Calculated properties

- Cu [No. 225], pair of Ta atoms, each substituting for Cu,, separated by 2.68 Å, their lattice sites by 2.53 Å, 4 host atoms adjacent to both, 108-site supercell: DFT-r2SCAN μ(Ta) 0.00 μ_B
- N1 Ti2 [No. 136], added Ta atom, on a Ti site, having kicked out the Ti atom: DFT-r2SCAN μ(Ta) 0 μ_B, relaxation volume 13.7 Å3, closest Ta-N contact 2.08 angstrom